{"formula": "YLuAu6", "sg": "Pmm2", "case": "+1.5% uniaxial strain along [001], other dimensions held", "xc": "DFT-r2SCAN", "mean NN distance [Å]": 2.960, "distance from yttrium to the closest atom in its first coordination shell [Å]": 3.003, "longest Y–neighbour distance in the first coordination sphere [Å]": 3.075}
{"formula": "La2 Pd1 Pt1 Y3", "sg": "P-1, #2", "case": "+1.5% (001) biaxial strain, out-of-plane dimension fixed", "xc": "DFT-r2SCAN", "mean NN distance [Å]": 2.937, "distance from yttrium to the closest atom in its first coordination shell [Å]": 2.859, "longest Y–neighbour distance in the first coordination sphere [Å]": 3.039}
{"formula": "Al7 As3 P2 Sb2", "sg": "Cm, #8", "case": "lattice fixed to that of Ga7P2As3Sb2", "xc": "DFT-r2SCAN", "mean NN distance [Å]": 2.443, "mean distance between the aluminum site and the 4 closest atoms [Å]": 2.488}
{"formula": "HfCo2Ni2Al3", "sg": "P-4m2", "case": "on the lattice of HfCo2Ni2Ga3", "xc": "DFT-r2SCAN", "mean NN distance [Å]": 2.513, "average distance from the Al site to the atoms in its nearest-neighbour shell [Å]": 2.608}
{"formula": "Br1 Cl6 K1", "sg": "C2/m, #12", "case": "applied [100]–[010] shear of +4.5%", "xc": "DFT-r2SCAN", "mean NN distance [Å]": 2.302, "distance from chlorine to the closest atom in its first coordination shell [Å]": 2.015, "longest Cl–neighbour distance in the first coordination sphere [Å]": 2.402}
{"formula": "CrAlF6", "sg": "P4/mmm", "case": "spins 120° spiral", "xc": "DFT-PBEsol", "mean NN distance [Å]": 1.823}
{"formula": "Ga2 Ge2 S5", "sg": "P-3m1, #164", "case": "-3.6% (0001) biaxial strain, out-of-plane dimension fixed", "xc": "r2SCAN+rVV10", "mean NN distance [Å]": 2.462, "distance from sulfur to the closest atom in its first coordination shell [Å]": 2.317, "longest S–neighbour distance in the first coordination sphere [Å]": 2.637}
{"formula": "Fe1 O6 Pt1 Sr2", "sg": "R-3, #148", "case": "lattice fixed to that of Ca2FePtO6", "xc": "DFT-r2SCAN", "mean NN distance [Å]": 2.029, "mean distance between the strontium site and the 3 closest atoms [Å]": 2.491}